DFT results

As1 Li1 (P21/c, monoclinic) / r²SCAN / calculated density 3.76 g/cm3 / energy above the convex hull of competing phases -7 meV per atom / crystal binding energy relative to isolated atoms 2.80 eV/atom; vs lab value: density 3.77 g/cm³ (monoclinic, X-ray)